CHf$_{4}$O$_{2}$Zr$_{2}$ [C2/m, monoclinic] by DFT (r2SCAN) => mass density 10.99 g/cm3, nearest-neighbor distance averaged over all atoms 2.260 Å, lattice parameter a 5.598 Å, unit cell dimension b 9.800 Å, unit-cell edge length c 5.179 Å, conventional unit-cell parameter β 90.41 °